Computed values

## ordered PtSe1.8Te0.2 (space group P3m1, trigonal), neutral Vac(Se) center (site 2 of 9), cell size N_atoms = 60
r²SCAN results
density of electronic states g(E) within roughly 0.4 eV on either side of the Fermi level: 0.253 states/eV per atom

## Fe5CoPd4 (space group Pmmm, orthorhombic)
EAM (force field) results
volume per atom: 13.0 Å³/atom

## FeBi2HfO6 (space group P21/c, monoclinic), (010) surface, 12.0 Å thin film
HSE06 results
valence band maximum below the vacuum level: 5.41 eV

## ordered MoVS3.5Se0.5 (space group P1, triclinic), P(S) center (site 1 of 7), substituted fraction x = 1/14
r²SCAN+D3(BJ)-ATM results
density of electronic states g(E) within roughly 0.4 eV on either side of the Fermi level: 0.424 states/eV per atom

## NiCu5 (space group P-3m1, trigonal)
HISS results
density of electronic states g(E) within roughly 0.2 eV on either side of the Fermi level: 0.199 states/eV per atom
spin polarization near the Fermi level: 0.28 %
largest local spin magnetic moment μ_spin: 1.115 μB

## Sr6ZnBi2 (space group P31m, trigonal), neutral Vac(Sr) center (4-fold site), cell size N_atoms = 27
r²SCAN results
remark: doubtful: the average over energy may be far from the value at the Fermi level itself, and can even change the other way
density of electronic states g(E) within roughly 0.4 eV on either side of the Fermi level: 0.390 states/eV per atom

## RbAuSeS2 (space group C2/c, monoclinic), (110) surface, 10.9 Å thin film
LDA results
E_vac − E_CBM: 3.70 eV

## PtAuAg2 (space group P-6m2, hexagonal), (11-20) surface, 5.6 Å thin film
r²SCAN results
γ_surf: 1.31 J m⁻²

## MnPd14Au (space group P4/mmm, tetragonal), Cd(Pd) center (site 3 of 5), substituted fraction x = 1/28
PBEsol results
remark: doubtful
net magnetic moment of the simulation cell (spin only): 10.02 μB

## RuOsSe4 (space group P2/m, monoclinic), neutral Vac(Os) center, 24-atom supercell, referenced to the pure elements
PBEsol results
E_f: 1.38 eV

## K2TlInO4 (space group P2/m, monoclinic), neutral Vac(Tl) center, cell size N_atoms = 32
r²SCAN results
net magnetic moment of the simulation cell (spin only): 3 μB
largest local spin magnetic moment μ_spin: 0.467 μB

## Zr2AuB2 (space group Cmmm, orthorhombic)
PBEsol results
volume per atom: 13.9 Å³/atom

## ordered AlSCl0.5Br0.5 (space group Cm, monoclinic), N(S) center (site 2 of 2), substituted fraction x = 1/12
DD-r²SCANH results
computed gap between the highest occupied and lowest unoccupied levels: 3.082 eV
net magnetic moment of the simulation cell (spin only): 1 μB
largest local spin magnetic moment μ_spin: 0.579 μB

## TaWMoP3 (space group Pmm2, orthorhombic), neutral Vac(Ta) center (site 1 of 2), cell size N_atoms = 48
PBEsol results
density of electronic states g(E) within roughly 0.4 eV on either side of the Fermi level: 0.361 states/eV per atom

## palladium(II) selenide (PdSe) (space group P42/mmc, tetragonal)
AM05 results
density of electronic states g(E) within roughly 0.4 eV on either side of the Fermi level: 0.522 states/eV per atom

## Au5Ag (space group P-62m, hexagonal)
PBEsol results
volume per atom: 17.0 Å³/atom